tetragonal barium antimonide Ba$_2$Sb in I4/mmm, uniaxial [110] strain of -1.5%, laterally clamped
functional: GGA-PBEsol
remark: doubtful
mean density of states in a window of roughly ±0.2 eV centred on E$_F$: 0.696 states/eV per atom

monoclinic Sr$_4$CdCuP$_2$As$_2$ in Pm
functional: GGA-PBEsol
mean density of states in a window of roughly ±0.2 eV centred on E$_F$: 0.411 states/eV per atom
Hill shear modulus: 10.07 GPa
Young's modulus (Voigt–Reuss–Hill average): 27.87 GPa
polycrystalline Poisson's ratio ν (Hill average): 0.384
longitudinal wave speed c$_L$ in a polycrystal: 3.445 km/s
polycrystalline shear wave velocity: 1.497 km/s

In2CoNiSb2 in R3m, +1% biaxial strain in the (10-10) plane, other dimensions held
functional: GGA-PBEsol
mean density of states in a window of roughly ±0.2 eV centred on E$_F$: 0.381 states/eV per atom
elastic strain energy: 2.733 meV/atom
half-trace of the in-plane stress tensor (compression negative): 2.156 GPa

tetragonal intermetallic TaIr$_5$Al$_4$ in P4/mmm
functional: HSE12+SOC
mean density of states in a window of roughly ±0.2 eV centred on E$_F$: 0.154 states/eV per atom

rhombohedral zirconium indium sulfide Zr$_2$InS in R3m
functional: r²SCAN
mean density of states in a window of roughly ±0.2 eV centred on E$_F$: 0.508 states/eV per atom
average band velocity magnitude at E$_F$: 4.160 10⁵ m/s
orientationally averaged unscreened plasma frequency: 3.562 eV
Drude ħω_p (ab-plane component): 4.080 eV
Drude plasma frequency for light polarized along c: 2.184 eV
product of resistivity and electron mean free path, averaged over directions: 17.05 10⁻¹⁶ Ω m²

orthorhombic intermetallic V$_5$Pt in Cmmm
functional: v2-sregTM
mean density of states in a window of roughly ±0.2 eV centred on E$_F$: 0.848 states/eV per atom

rhombohedral magnesium hafnium carbide MgHf$_2$C in R3m
functional: vdW-DF2
mean density of states in a window of roughly ±0.2 eV centred on E$_F$: 0.650 states/eV per atom
average band velocity magnitude at E$_F$: 3.279 10⁵ m/s

MgAl2B6 in P6/mmm
functional: HSE12s+SOC
mean density of states in a window of roughly ±0.2 eV centred on E$_F$: 0.077 states/eV per atom

Rh3In in Pm-3m, on the lattice of Pt3In
functional: HSE
mean density of states in a window of roughly ±0.2 eV centred on E$_F$: 0.706 states/eV per atom
average band velocity magnitude at E$_F$: 4.448 10⁵ m/s

TiCu2Ag in P4mm
functional: LDA
mean density of states in a window of roughly ±0.2 eV centred on E$_F$: 0.792 states/eV per atom
average band velocity magnitude at E$_F$: 3.630 10⁵ m/s

As2Te5 in C2/m
functional: r2SCAN+SOC
mean density of states in a window of roughly ±0.2 eV centred on E$_F$: 0.085 states/eV per atom

rhombohedral Zn$_2$SeS in R3m
functional: GGA-PBEsol
mean density of states in a window of roughly ±0.2 eV centred on E$_F$: 0.132 states/eV per atom

orthorhombic intermetallic HfRhPt in Imm2
functional: MS-PBEl
mean density of states in a window of roughly ±0.2 eV centred on E$_F$: 0.869 states/eV per atom
average band velocity magnitude at E$_F$: 3.067 10⁵ m/s

rhombohedral intermetallic Au$_5$In in R32
functional: BEEF-vdW
mean density of states in a window of roughly ±0.2 eV centred on E$_F$: 0.313 states/eV per atom

rhombohedral hafnium gallium carbide Hf$_2$GaC in R$\bar{3}$m, under uniaxial strain of -0.75% in the [11$\bar{2}$0] direction
functional: r2SCAN+SOC
mean density of states in a window of roughly ±0.2 eV centred on E$_F$: 0.261 states/eV per atom
average band velocity magnitude at E$_F$: 6.676 10⁵ m/s

rhombohedral LaYSbTe in R3m
functional: LDA (VWN)
mean density of states in a window of roughly ±0.2 eV centred on E$_F$: 0.459 states/eV per atom
average band velocity magnitude at E$_F$: 5.750 10⁵ m/s

LiAgCu in Imm2
functional: GGA-PBEsol
mean density of states in a window of roughly ±0.2 eV centred on E$_F$: 0.270 states/eV per atom
Hill shear modulus: 28.62 GPa
Young's modulus (Voigt–Reuss–Hill average): 76.77 GPa
orientationally averaged unscreened plasma frequency: 7.185 eV
product of resistivity and electron mean free path, averaged over directions: 9.794 10⁻¹⁶ Ω m²
polycrystalline Poisson's ratio ν (Hill average): 0.341

In2SnPb in I-4m2, +1% uniaxial strain along [010]
functional: r2SCAN+rVV10
mean density of states in a window of roughly ±0.2 eV centred on E$_F$: 0.513 states/eV per atom
elastic strain energy: 0.239 meV/atom
uniaxial tensile stress (negative in compression): 0.236 GPa

hexagonal intermetallic NiSn in P6$_3$/mmc, constrained to the AuSn lattice
functional: r²SCAN
mean density of states in a window of roughly ±0.2 eV centred on E$_F$: 0.753 states/eV per atom
average band velocity magnitude at E$_F$: 5.463 10⁵ m/s
max. atomic spin moment m$_s$: 0.000 Bohr magnetons

γ′-TiCo$_3$, -1.2% biaxial strain parallel to (110)
functional: BLYP+SOC
mean density of states in a window of roughly ±0.2 eV centred on E$_F$: 1.308 states/eV per atom
max. atomic spin moment m$_s$: 0.993 Bohr magnetons
magnitude of the largest atomic orbital magnetic moment: 0.053 Bohr magnetons

TaPt5 in Cmmm
functional: r²SCAN
mean density of states in a window of roughly ±0.2 eV centred on E$_F$: 0.698 states/eV per atom

trigonal In$_4$NAs$_3$ in P3m1, constrained to the In$_4$NP$_3$ lattice
functional: vdW-DF
mean density of states in a window of roughly ±0.2 eV centred on E$_F$: 0.093 states/eV per atom

triclinic intermetallic Ti$_5$Cr in P$\bar{1}$
functional: HSE
mean density of states in a window of roughly ±0.2 eV centred on E$_F$: 0.628 states/eV per atom

ScMnNiPt in F-43m
functional: HISS
mean density of states in a window of roughly ±0.2 eV centred on E$_F$: 0.210 states/eV per atom
spin polarization near E$_F$: 83.43 %
max. atomic spin moment m$_s$: 4.505 Bohr magnetons

rhombohedral SnZn$_3$Se$_3$Te in R3m
functional: optB88-vdW
mean density of states in a window of roughly ±0.2 eV centred on E$_F$: 0.182 states/eV per atom

cubic intermetallic Cu$_4$SnBi in F$\bar{4}$3m
functional: r²SCAN
mean density of states in a window of roughly ±0.2 eV centred on E$_F$: 0.309 states/eV per atom

cubic rhodium copper arsenide RhCuAs in F$\bar{4}$3m
functional: vdW-DF2
mean density of states in a window of roughly ±0.2 eV centred on E$_F$: 0.650 states/eV per atom
average band velocity magnitude at E$_F$: 5.982 10⁵ m/s

hexagonal barium silver silicide BaAgSi in P6$_3$/mmc
functional: r2SCAN+SOC
mean density of states in a window of roughly ±0.2 eV centred on E$_F$: 0.758 states/eV per atom

trigonal intermetallic Rh$_2$In$_3$ in P$\bar{3}$m1, pressure: 4 GPa
functional: GGA-PBEsol
mean density of states in a window of roughly ±0.2 eV centred on E$_F$: 0.624 states/eV per atom

tetragonal intermetallic RhPt$_2$Sn in P4/mmm, under uniaxial strain of -2.4% in the [110] direction
functional: r2SCAN+SOC
mean density of states in a window of roughly ±0.2 eV centred on E$_F$: 0.600 states/eV per atom
average band velocity magnitude at E$_F$: 3.052 10⁵ m/s
elastic strain energy: 8.619 meV/atom
uniaxial tensile stress (negative in compression): -7.703 GPa

cubic gold antimonide Au$_2$Sb in Fm$\bar{3}$m
functional: BEEF-vdW
mean density of states in a window of roughly ±0.2 eV centred on E$_F$: 0.326 states/eV per atom
average band velocity magnitude at E$_F$: 8.321 10⁵ m/s

orthorhombic intermetallic NiInSn in Ima2
functional: HSE
remark: doubtful
mean density of states in a window of roughly ±0.2 eV centred on E$_F$: 0.360 states/eV per atom